DFT results

1. K3TlBr4 (space group I4/mmm): r²SCAN+rVV10 gap slope with pressure -139 meV/GPa, calculated gap slope with log volume 2.61 eV, calculated least direct gap slope with log volume 2.55 eV, hydrostatic bulk modulus 18.8 GPa